{"compound": "hydrogenated amorphous silicon-carbon alloy (a-SiC:H) with 42 at.% H (model composition Si40C44H60)", "system": "one Ne atom, at one cell's bottleneck, in a ring of 12 Si and 12 C atoms, centred 1.52 Å from the nearest atom of the undisturbed glass, closest contact Ne to H 1.95 Å, at the transition state", "method": "r2SCAN+rVV10", "remark": "the glass is a bond-switching model", "guest harm. vib. freq. (highest, glass fixed) [cm⁻¹]": 310, "guest harm. vib. freq. (2nd highest, glass fixed) [cm⁻¹]": 210}
{"compound": "Al3Ni", "space_group": "Pnma", "system": "Al on Ni's site", "method": "RPBE + defect scattering theory", "remark": "not checked against measurements", "Δρ0,avg/c in the dilute limit [μΩ cm per at.%]": 11.4}
{"compound": "bond cleavage in HCOOH* yielding CHOH* and O* on the (0001) facet of Ru after preadsorption of 1.3 C5H4Et per nm²", "system": "1.59 nm² cell", "method": "harmonic transition-state theory on rev-vdW-DF2", "remark": "this method missed its lab check on clean surfaces' barriers; an adsorbed state may be short-lived", "log₁₀(k_−1/s⁻¹), reverse step, per site with θ = 1 for each reacting adsorbate, T = 300 °C": 2.6}
{"compound": "CO on an initially clean (100) surface of TiN", "system": "coverage 0.86 per nm², intact", "method": "vdW-DF2", "remark": "the same calculation in r2SCAN+rVV10 missed its lab check", "adsorption energy, negative when adsorption is favourable [eV]": -0.75}